With v2-sregTM, we obtain for Ni substituting for Fe in Hf3Fe2Cu (P4/mmm) (1 in 8) a N(E) within ~0.4 eV of E_F of 0.673 states/eV per atom.
Calculations on Ge-site Si (Si(Ge)) in B1 Ge1 Nb2 (P6₃/mmc, #194) (1 of 8 replaced) with AM05 yield a N(E) within ~0.4 eV of E_F of 0.452 states/eV per atom.
With r2SCAN meta-GGA, we obtain for Ca3 In1 Ni8 (R3m, #160) a N(E) within ~0.4 eV of E_F of 0.793 states/eV per atom.
Calculations on a neutral vacancy on the Pd sublattice (V(Pd)) in Pd2 Pt1 Sc1 (P4/mmm, #123) (calculated in a cell of 32 atoms) with HSE06 hybrid DFT yield a N(E) within ~0.4 eV of E_F of 0.432 states/eV per atom.
Calculations on Sc-site Y (Y(Sc)) in Co1 In1 Ir1 Sc1 (F-43m, #216) (1 of 8 replaced) with HISS yield a N(E) within ~0.4 eV of E_F of 0.208 states/eV per atom.
Calculations on a neutral Sn vacancy in ScNiSn (P-62m) (27-atom cell) with r2SCAN+rVV10 yield a N(E) within ~0.4 eV of E_F of 0.465 states/eV per atom.
With vdW-DF2, we obtain for neutral Pt on the Zr site (Pt(Zr)) in Mn1 Pt2 Zr1 (I4/mmm, #139) (calculated in a cell of 32 atoms) a N(E) within ~0.4 eV of E_F of 0.724 states/eV per atom, a spin polarization near E_F of -44.38 %, a total magnetization of the cell of 28.35 μB and a largest local magnetic moment (spin contribution) of 3.528 μB.
Calculations on P-site F (F(P)) in WC-type molybdenum monophosphide (x_F = 25%) with DFT (PBEsol) yield a N(E) within ~0.4 eV of E_F of 0.524 states/eV per atom.
With r2SCAN-L, we obtain for Mo3 S2 Se6 V1 (Pm, #6) a N(E) within ~0.4 eV of E_F of 0.309 states/eV per atom.
Calculations on TiTaNbRu3 (P4mm) with optB86b-vdW yield a N(E) within ~0.4 eV of E_F of 0.763 states/eV per atom.
With HSE06 hybrid DFT, we obtain for P-site Se (Se(P)) in Ba1 P2 Pd2 Sr1 (P-3m1, #164) (1 of 8 replaced) a N(E) within ~0.4 eV of E_F of 0.281 states/eV per atom.
With HSE06 hybrid DFT, we obtain for a neutral vacancy on the Ga sublattice (V(Ga)) in Co2 Ga2 Sr1 (I4/mmm, #139) (calculated in a cell of 25 atoms) a N(E) within ~0.4 eV of E_F of 0.330 states/eV per atom, a spin polarization near E_F of 7.88 %, a total magnetization of the cell of 15.1 μB and a largest local magnetic moment (spin contribution) of 1.881 μB.
Calculations on Ca1 Zn2 (P6₃/mmc, #194) with r2SCAN meta-GGA yield a N(E) within ~0.4 eV of E_F of 0.421 states/eV per atom.
With r2SCAN+SOC, we obtain for a neutral Ga interstitial (Gaᵢ) in As2 Ga1 In5 N4 (Cm, #8) (calculated in a cell of 24 atoms) a N(E) within ~0.4 eV of E_F of 0.112 states/eV per atom.
Calculations on MnRu4FeGa2 (P4/mmm) with DFT (PBEsol) yield a N(E) within ~0.4 eV of E_F of 0.657 states/eV per atom and a largest local magnetic moment (spin contribution) of 2.669 μB.
Calculations on As1 Sc5 Te5 (C2/m, #12) with r2SCAN meta-GGA yield a N(E) within ~0.4 eV of E_F of 0.403 states/eV per atom.
With DFT (PBEsol), we obtain for Pt-site W (W(Pt)) in MnP-type platinum monosilicide (1 of 16 replaced) a N(E) within ~0.4 eV of E_F of 0.250 states/eV per atom.
Calculations on Al4 Fe1 Mn8 V3 (Pm-3m, #221) with mBEEF (remark: doubtful) yield a N(E) within ~0.4 eV of E_F of 0.702 states/eV per atom, a spin polarization near E_F of -16.75 % and a largest local magnetic moment (spin contribution) of 2.709 μB.
With AM05, we obtain for neutral Mg on the Cu site (Mg(Cu)) (site 2 of 2) in Al1 Cu6 Mg1 (P-6m2, #187) (calculated in a cell of 24 atoms) a N(E) within ~0.4 eV of E_F of 0.306 states/eV per atom.
Calculations on Mo1 Nb1 Ta2 W2 (I4mm, #107) with r2SCAN meta-GGA yield a N(E) within ~0.4 eV of E_F of 0.738 states/eV per atom and a mixing energy relative to Ta₃W₂Mo and Nb₃W₂Mo in the P4/mmm structure of -0.418 meV atom⁻¹.
Calculations on U3O8 (P-31m) with TM (remark: doubtful) yield a N(E) within ~0.4 eV of E_F of 0.814 states/eV per atom and a spin polarization near E_F of 68.64 %.
With PBEsol+SOC, we obtain for Cu1 Pd4 (Fmmm, #69) a N(E) within ~0.4 eV of E_F of 1.397 states/eV per atom.
With r2SCAN meta-GGA, we obtain for ordered ZrIn₀.₅Al₀.₅ (I-4m2, #119) a N(E) within ~0.4 eV of E_F of 0.571 states/eV per atom.
With DFT (PBEsol), we obtain for a neutral Co-on-Ti antisite (site 2 of 3) in Ti3Nb3Co7 (R3m) (52-atom cell) a N(E) within ~0.4 eV of E_F of 1.220 states/eV per atom, a spin polarization near E_F of -7.70 %, a total magnetization of the cell of 6.346 μB and a largest local magnetic moment (spin contribution) of 0.757 μB.